Computed values

[PBEsol] perovskite LiNiH3: volume per atom = 6.6 Å3/atom